Q: What does r²SCAN+rVV10 give for Dy2(CN2)3 [C2/m]?
A: The max. AOFM for longitudinal acoustic waves is 6.82 10⁻¹⁵ s³/kg, the maximum n⁷p²/(ρv) for Brillouin scattering is 463 10⁻⁹ m² s/kg, the mean refractive index change per unit pressure is 5.32 10⁻³ per GPa and the maximum stress-optic constant C is 13.9 per TPa.

Q: What does r²SCAN give for sulfoapatite Ba10(PO4)6S?
A: The max. AOFM for longitudinal acoustic waves is 1.76 10⁻¹⁵ s³/kg, the maximum n⁷p²/(ρv) for Brillouin scattering is 62.4 10⁻⁹ m² s/kg, the mean refractive index change per unit pressure is 5.80 10⁻³ per GPa and the maximum stress-optic constant C is 2.59 per TPa.

Task: estimate the r²SCAN+rVV10 result for AgPO4 [C2/c].
Answer: max. AOFM for longitudinal acoustic waves 32.08 10⁻¹⁵ s³/kg, maximum n⁷p²/(ρv) for Brillouin scattering 812 10⁻⁹ m² s/kg, mean refractive index change per unit pressure 11.33 10⁻³ per GPa and maximum stress-optic constant C 160.52 per TPa

Q: What does r²SCAN+rVV10 give for Cs2ScInF6 [Fm-3m]?
A: The max. AOFM for longitudinal acoustic waves is 11.80 10⁻¹⁵ s³/kg, the maximum n⁷p²/(ρv) for Brillouin scattering is 145 10⁻⁹ m² s/kg, the mean refractive index change per unit pressure is 14.05 10⁻³ per GPa and the maximum stress-optic constant C is 13.14 per TPa.

Task: estimate the r²SCAN+rVV10 result for Ca3Ta6O11 [P-3m1].
Answer: max. AOFM for longitudinal acoustic waves 2.31 10⁻¹⁵ s³/kg, maximum n⁷p²/(ρv) for Brillouin scattering 81.0 10⁻⁹ m² s/kg, mean refractive index change per unit pressure 2.06 10⁻³ per GPa and maximum stress-optic constant C 4.37 per TPa

Task: estimate the r²SCAN+rVV10 result for CuAsO4 [C2/c].
Answer: max. AOFM for longitudinal acoustic waves 44.43 10⁻¹⁵ s³/kg, maximum n⁷p²/(ρv) for Brillouin scattering 1167 10⁻⁹ m² s/kg, mean refractive index change per unit pressure 15.66 10⁻³ per GPa and maximum stress-optic constant C 70.5 per TPa

Task: estimate the r²SCAN+rVV10 result for InAlTe3 [Cc].
Answer: max. AOFM for longitudinal acoustic waves 153.66 10⁻¹⁵ s³/kg, maximum n⁷p²/(ρv) for Brillouin scattering 3876 10⁻⁹ m² s/kg, mean refractive index change per unit pressure 53.60 10⁻³ per GPa and maximum stress-optic constant C 45.93 per TPa

Task: estimate the r²SCAN+rVV10 result for BeTe [F-43m].
Answer: max. AOFM for longitudinal acoustic waves 4.76 10⁻¹⁵ s³/kg, maximum n⁷p²/(ρv) for Brillouin scattering 253.5 10⁻⁹ m² s/kg, mean refractive index change per unit pressure 5.83 10⁻³ per GPa and maximum stress-optic constant C 18.5 per TPa

Task: estimate the r²SCAN+rVV10 result for Be2Si2As3P [C2].
Answer: max. AOFM for longitudinal acoustic waves 6.99 10⁻¹⁵ s³/kg, maximum n⁷p²/(ρv) for Brillouin scattering 120 10⁻⁹ m² s/kg, mean refractive index change per unit pressure -2.14 10⁻³ per GPa and maximum stress-optic constant C 16.4 per TPa

Q: What does r²SCAN give for HfSnO4 [Cmmm]?
A: The max. AOFM for longitudinal acoustic waves is 1.14 10⁻¹⁵ s³/kg, the maximum n⁷p²/(ρv) for Brillouin scattering is 43.7 10⁻⁹ m² s/kg, the mean refractive index change per unit pressure is -1.86 10⁻³ per GPa and the maximum stress-optic constant C is 9.20 per TPa.

Q: What does r²SCAN+rVV10 give for Hf7ZrO16 [I-4m2]?
A: The max. AOFM for longitudinal acoustic waves is 1.22 10⁻¹⁵ s³/kg, the maximum n⁷p²/(ρv) for Brillouin scattering is 72.0 10⁻⁹ m² s/kg, the mean refractive index change per unit pressure is 1.15 10⁻³ per GPa and the maximum stress-optic constant C is 3.92 per TPa.

Task: estimate the r²SCAN+rVV10 result for ZnInGaO4 [R3m].
Answer: max. AOFM for longitudinal acoustic waves 1.95 10⁻¹⁵ s³/kg, maximum n⁷p²/(ρv) for Brillouin scattering 67.0 10⁻⁹ m² s/kg, mean refractive index change per unit pressure -3.37 10⁻³ per GPa and maximum stress-optic constant C 5.35 per TPa

Q: What does r²SCAN+rVV10 give for Bi3TiNbO9 [P21]?
A: The max. AOFM for longitudinal acoustic waves is 7.43 10⁻¹⁵ s³/kg, the maximum n⁷p²/(ρv) for Brillouin scattering is 365 10⁻⁹ m² s/kg, the mean refractive index change per unit pressure is 8.24 10⁻³ per GPa and the maximum stress-optic constant C is 8.64 per TPa.

Q: What does r²SCAN+rVV10 give for ZnTe [F-43m]?
A: The max. AOFM for longitudinal acoustic waves is 11.83 10⁻¹⁵ s³/kg, the maximum n⁷p²/(ρv) for Brillouin scattering is 36.0 10⁻⁹ m² s/kg, the mean refractive index change per unit pressure is -3.68 10⁻³ per GPa and the maximum stress-optic constant C is 32.37 per TPa.

Task: estimate the r²SCAN result for rock-salt SrO [Fm-3m].
Answer: max. AOFM for longitudinal acoustic waves 0.47 10⁻¹⁵ s³/kg, maximum n⁷p²/(ρv) for Brillouin scattering 30.0 10⁻⁹ m² s/kg, mean refractive index change per unit pressure 1.29 10⁻³ per GPa and maximum stress-optic constant C 3.74 per TPa

Task: estimate the r²SCAN+D4 result for V2O5 [C2/m].
Answer: max. AOFM for longitudinal acoustic waves 90.89 10⁻¹⁵ s³/kg, maximum n⁷p²/(ρv) for Brillouin scattering 1441.6 10⁻⁹ m² s/kg, mean refractive index change per unit pressure 36.31 10⁻³ per GPa and maximum stress-optic constant C 25.9 per TPa

Task: estimate the r²SCAN+rVV10 result for CuAlTeSe [Cc].
Answer: max. AOFM for longitudinal acoustic waves 10.13 10⁻¹⁵ s³/kg, maximum n⁷p²/(ρv) for Brillouin scattering 177.3 10⁻⁹ m² s/kg, mean refractive index change per unit pressure -1.44 10⁻³ per GPa and maximum stress-optic constant C 36.6 per TPa

Q: What does r²SCAN+rVV10 give for CsLaNb2O7 [P4/mmm]?
A: The max. AOFM for longitudinal acoustic waves is 7.00 10⁻¹⁵ s³/kg, the maximum n⁷p²/(ρv) for Brillouin scattering is 86.8 10⁻⁹ m² s/kg, the mean refractive index change per unit pressure is 6.45 10⁻³ per GPa and the maximum stress-optic constant C is 3.83 per TPa.

Task: estimate the r²SCAN+rVV10 result for In3GaP4 [P-43m].
Answer: max. AOFM for longitudinal acoustic waves 41.17 10⁻¹⁵ s³/kg, maximum n⁷p²/(ρv) for Brillouin scattering 467 10⁻⁹ m² s/kg, mean refractive index change per unit pressure -17.41 10⁻³ per GPa and maximum stress-optic constant C 23.07 per TPa